First-principles data

formula  symmetry  method  density [g/cm³]  mean distance to the nearest neighbour [Å]  lattice constant a [Å]  lattice constant c [Å]  mean distance from the Hf site to its 5 nearest neighbours [Å]
Hf2N2O  I4/mmm  r²SCAN  7.703  2.021  3.991  10.85  2.100